DFT results

PBEsol (partly with r2SCAN force constants) + T-matrix and Boltzmann transport run on 4H-SiC (P63mc), Er on Si's site, 4H polytype, quasi-cubic (k) Si site, charge -1, no free-carrier scattering, averaged over directions (remark: the same calculation in r2SCAN missed its lab check on dopants that give free carriers; the defect's scattering is probably a little low; rough, as it's largely extrapolated to long waves; from a small supercell, whose images affect the defect strongly) finished: 300 K lattice thermal conductivity at a defect density of 1E21 cm-3 = 34.9 W m-1 K-1
transition-state theory on HSE06-D3(BJ)//r2SCAN+rVV10 run on amorphous SiO2 surface bearing 4.1 OH groups per nm², reaction O-H* + InCp → O-In* + CpH (InCp = (cyclopentadienyl)indium), lateral cell area 1.45 nm², under 10 Pa of gas (remark: r2SCAN+rVV10 missed its lab check on sticking probabilities; one patch of a glass that a learned potential made; the adsorbed and transition states count from slightly different forms of the surface; the slab has a lower form) finished: Arrhenius activation energy referenced to the adsorbed state at 250 °C = 0.75 eV, log10 k_fwd (k_fwd in s⁻¹, adsorbed reactant) at 250 °C = 5.7
HSE06 on r2SCAN geometries run on amorphous InGaZnO4 (cooled at 270 K/ps), O atom (bonded to 1 In and 2 Ga at 1.82 to 2.15 Å), defect-free, quenched sample 8 (remark: such values missed their lab check; a learned potential made the glass) finished: NQCC C_Q for ¹⁷O = 4.79 MHz
rev-vdW-DF2 run on Ru(0001) (clean surface), ordered monolayer of the alkyne C6H10 (R-C≡CH → RCC* + ½ H2, R = butyl), surface density 5.29 molecules per nm², 1 in each cell finished: N_gauche in the tails = 0 per cell, average number of molecule–surface bonds = 6 per molecule, avg. bond length, adsorbate C to substrate Ru = 2.15 Å
ωB97X-D3(BJ) run on gas-phase reaction Ru(C2H5)Cp(CO)2 + B(OH)(OSiH3)2 → Ru(OB(OSiH3)2)Cp(CO)2 + C2H6, second reactant: a molecular model of boron's hydroxyl; surface modeled: silica finished: molar reaction entropy Δ_rS at T = 298 K and p = 1 bar = -36.5 J/(mol K), zero-point energy correction to the reaction enthalpy = -3.4 kJ/mol
HSE06 on r2SCAN+rVV10 geometries run on a free-standing (110) film of 6 cation layers cut from tetragonal (P42/nmc) HfO2, indexed on a 3.6 × 3.6 × 5.2 Å cell, with 2 × (O replaced by 2 F) on each face per 26 Å² cell (remark: not checked against measurements; it may have no barrier to the lower form; only metastable; the k-mesh can miss a band edge) finished: average ionization potential of the two surfaces = 8.81 eV, electron affinity referenced to the mean vacuum level of the two surfaces = 2.59 eV, theoretical energy band gap (counting any surface states) = 6.22 eV
DFT (r2SCAN) run on amorphous 4:2:3 indium-gallium-zinc oxide, O atom (bonded to 1 In and 3 Zn; 2.89 Å from the defect) at an O vacancy (charge 0; the missing O was bonded to 3 In and 1 Zn; nearest metals In at 1.8 Å, Zn at 1.8 Å, In at 2.5 Å, In at 3.1 Å and Zn at 3.6 Å) (remark: such values missed their lab check; a learned potential made the glass; the sign means little, as η is near 1) finished: NQCC C_Q for ¹⁷O = -1.57 MHz, electric field gradient asymmetry parameter = 0.94
DFT (r2SCAN) run on NTa (P-6m2, #187), H trapped at a vacancy of Ta, hydrogen with 2 Ta and 4 N in its coordination shell finished: q_Bader(H) = -0.37 e, QTAIM atomic basin volume of H = 4.6 Å3